Computed values

formula	case	theory	remark	result
low-density a-InGaZnO₄ model with ρ = 5.24 g·cm⁻³	Ga atom (bonded to 4 O; 3.31 Å from the defect) at interstitial H (charge +1; as a hydroxyl; nearest metals Zn at 2.5 Å, Zn at 2.6 Å, Ga at 3.3 Å, Zn at 3.4 Å and In at 3.4 Å)	r2SCAN	such values missed their lab check; a learned potential made the glass; includes a lasting rearrangement of the glass	NQCC C_Q for Ga-71 11.3 MHz; electric field gradient asymmetry parameter 0.77
a-InGaZnO (In:Ga:Zn = 1:4:1)	Ga atom (neighbours O at 1.88, 1.89 and 1.93 Å; H at 1.53 Å; nearest metal Ga at 2.87 Å; 1.53 Å from the defect) at an O vacancy holding one H (charge -1; as H on metal; the missing O was bonded to 3 Ga; nearest metals Ga at 1.7 Å, Ga at 1.7 Å, Ga at 1.7 Å, Ga at 3.5 Å and Ga at 3.7 Å)	LAK on r2SCAN geometries	such values missed their lab check; a learned potential made the glass; metals trap two of the electrons, and in HSE06 such forms are almost never as stable as charge +1	NQCC C_Q for Ga-71 -35.1 MHz; electric field gradient asymmetry parameter 0.26
amorphous indium-gallium oxide (1:1 In:Ga)	Ga atom (bonded to 4 O and 1 H; to 4 O without the defect; 1.71 Å from the defect) at an O vacancy holding one H (charge +1; as H on metal; the missing O was bonded to 3 Ga; nearest metals Ga at 1.7 Å, Ga at 2.0 Å, Ga at 2.3 Å, Ga at 3.3 Å and In at 3.5 Å)	LAK on r2SCAN geometries	such values missed their lab check; a learned potential made the glass	NQCC C_Q for Ga-71 -21.4 MHz
amorphous gallium-zinc oxide (1:1 Ga:Zn)	Ga atom (bonded to 4 O at 1.82 to 1.88 Å) (the 3rd highest in coupling of 3 such), quenched sample no. 5, free of defects	LAK on r2SCAN geometries	such values missed their lab check; a learned potential made the glass	NQCC C_Q for Ga-71 -9.1 MHz
amorphous Ga-Zn oxide (Ga:Zn = 5:1)	Ga atom (bonded to 5 O; to 4 O without the defect; 1.47 Å from the defect) at an O vacancy (charge +2; the missing O was bonded to 3 Ga; nearest metals Ga at 1.5 Å, Ga at 2.0 Å, Ga at 2.8 Å, Ga at 3.0 Å and Ga at 3.4 Å)	r2SCAN	such values missed their lab check; a learned potential made the glass	NQCC C_Q for Ga-71 -15.6 MHz; electric field gradient asymmetry parameter 0.48
a-InGaZnO (In:Ga:Zn = 3:2:1)	Ga atom (neighbours O at 1.85, 1.87, 1.88 and 2.24 Å; H at 1.71 Å; nearest metal In at 3.02 Å; 1.71 Å from the defect) at an O vacancy holding two H (charge 0; as two H on metals; the missing O was bonded to 1 In and 2 Ga; nearest metals Ga at 2.1 Å, In at 2.1 Å, Ga at 2.4 Å, Ga at 3.2 Å and In at 3.7 Å)	r2SCAN	such values missed their lab check; a learned potential made the glass	NQCC C_Q for Ga-71 -5.1 MHz; electric field gradient asymmetry parameter 0.59
a-InGaZnO (In:Ga:Zn = 1:3:2)	Ga atom (bonded to 4 O; 2.78 Å from the defect) at an O vacancy (charge +2; the missing O was bonded to 2 In and 1 Ga; nearest metals In at 2.2 Å, Ga at 2.8 Å, In at 3.0 Å, Zn at 3.2 Å and Ga at 3.3 Å)	HSE06 on r2SCAN geometries	such values missed their lab check; a learned potential made the glass	NQCC C_Q for Ga-71 27.0 MHz
a-InGaZnO (In:Ga:Zn = 2:3:1)	Ga atom (bonded to 4 O; 2.93 Å from the defect) at an O vacancy holding two H (charge +2; as one H on metal and a hydroxyl; the missing O was bonded to 2 In and 1 Ga; nearest metals Ga at 1.8 Å, In at 2.1 Å, In at 2.5 Å, Ga at 2.9 Å and Zn at 3.1 Å)	r2SCAN	such values missed their lab check; a learned potential made the glass	NQCC C_Q for Ga-71 8.4 MHz; electric field gradient asymmetry parameter 0.62
amorphous indium-gallium oxide (2:1 In:Ga)	Ga atom (bonded to 4 O at 1.82 to 1.92 Å), quenched sample no. 3, free of defects	LAK on r2SCAN geometries	such values missed their lab check; a learned potential made the glass	NQCC C_Q for Ga-71 20.8 MHz
amorphous indium-gallium oxide (1:5 In:Ga)	Ga atom (neighbours O at 1.76, 1.83 and 1.92 Å; H at 1.67 Å; nearest metal Ga at 3.07 Å; 1.67 Å from the defect) at an O vacancy holding one H (charge +1; as H on metal; the missing O was bonded to 1 In and 2 Ga; nearest metals Ga at 1.6 Å, Ga at 2.0 Å, In at 2.5 Å, Ga at 3.3 Å and Ga at 3.6 Å)	LAK on r2SCAN geometries	such values missed their lab check; a learned potential made the glass	NQCC C_Q for Ga-71 -20.5 MHz; electric field gradient asymmetry parameter 0.49
a-InGaZnO (In:Ga:Zn = 3:1:1)	Ga atom (bonded to 4 O; 3.63 Å from the defect) at interstitial H (charge +1; as a hydroxyl; nearest metals Zn at 2.4 Å, Zn at 2.4 Å, In at 2.7 Å, In at 2.9 Å and Ga at 3.0 Å)	r2SCAN	such values missed their lab check; a learned potential made the glass	NQCC C_Q for Ga-71 18.8 MHz; electric field gradient asymmetry parameter 0.49
amorphous indium-gallium oxide (1:2 In:Ga)	Ga atom (neighbours O at 1.83, 1.96, 2.05 and 2.07 Å; H at 1.68 Å; nearest metal Ga at 2.94 Å; 1.68 Å from the defect) at an O vacancy holding two H (charge 0; as two H on metals; the missing O was bonded to 1 In and 2 Ga; nearest metals Ga at 2.0 Å, Ga at 2.2 Å, In at 2.3 Å, Ga at 2.8 Å and Ga at 3.5 Å)	r2SCAN	such values missed their lab check; a learned potential made the glass	NQCC C_Q for Ga-71 25.2 MHz; electric field gradient asymmetry parameter 0.58
amorphous Ga-Zn oxide (Ga:Zn = 2:1)	Ga atom (with a share of the trapped electrons; neighbours O at 1.91, 1.94, 1.96 and 2.05 Å; nearest metal Zn at 2.59 Å; 1.55 Å from the defect) at an O vacancy (charge 0; the missing O was bonded to 2 Ga and 1 Zn; nearest metals Zn at 1.5 Å, Ga at 1.6 Å, Ga at 1.8 Å, Ga at 3.1 Å and Ga at 3.3 Å)	LAK on r2SCAN geometries	such values missed their lab check; a learned potential made the glass; the sign means little, as η is near 1	NQCC C_Q for Ga-71 -11.5 MHz; electric field gradient asymmetry parameter 0.84
a-InGaZnO (In:Ga:Zn = 1:3:6)	Ga atom (bonded to 4 O; 2.48 Å from the defect) at interstitial H (charge -1; as a hydroxyl; nearest metals Zn at 2.5 Å, Ga at 2.5 Å, Zn at 2.5 Å, Ga at 2.7 Å and Zn at 3.0 Å)	LAK on r2SCAN geometries	such values missed their lab check; a learned potential made the glass; metals trap two of the electrons, and in HSE06 such forms are almost never as stable as charge +1; includes a lasting rearrangement of the glass	NQCC C_Q for Ga-71 17.2 MHz
amorphous gallium-zinc oxide (1:5 Ga:Zn)	Ga atom (bonded to 4 O; 3.57 Å from the defect) at an O vacancy (charge +2; the missing O was bonded to 4 Zn; nearest metals Zn at 2.0 Å, Zn at 2.2 Å, Zn at 2.6 Å, Zn at 2.9 Å and Zn at 3.3 Å)	HSE06 on r2SCAN geometries	such values missed their lab check; a learned potential made the glass	NQCC C_Q for Ga-71 15.5 MHz
amorphous form of Ga₂O₃	Ga atom (bonded to 4 O; 3.66 Å from the defect) at an O vacancy (charge +2; the missing O was bonded to 2 Ga; nearest metals Ga at 2.5 Å, Ga at 2.9 Å, Ga at 3.2 Å, Ga at 3.4 Å and Ga at 3.6 Å)	LAK on r2SCAN geometries	such values missed their lab check; a learned potential made the glass; includes a lasting rearrangement of the glass	NQCC C_Q for Ga-71 14.8 MHz
amorphous gallium-zinc oxide (1:2 Ga:Zn)	Ga atom (bonded to 4 O; 3.45 Å from the defect) at an O vacancy holding two H (charge +2; as one H on metal and a hydroxyl; the missing O was bonded to 1 Ga and 3 Zn; nearest metals Ga at 1.7 Å, Zn at 2.1 Å, Zn at 2.3 Å, Zn at 2.9 Å and Ga at 3.4 Å)	LAK on r2SCAN geometries	such values missed their lab check; a learned potential made the glass	NQCC C_Q for Ga-71 16.0 MHz
amorphous In-Ga-Zn oxide (In:Ga:Zn = 3:1:2)	Ga atom (bonded to 4 O; 3.45 Å from the defect) at an O vacancy (charge 0; the missing O was bonded to 1 In and 2 Zn; nearest metals Zn at 1.7 Å, Zn at 1.8 Å, In at 1.8 Å, In at 3.2 Å and Ga at 3.5 Å)	r2SCAN	such values missed their lab check; a learned potential made the glass	NQCC C_Q for Ga-71 19.5 MHz; electric field gradient asymmetry parameter 0.30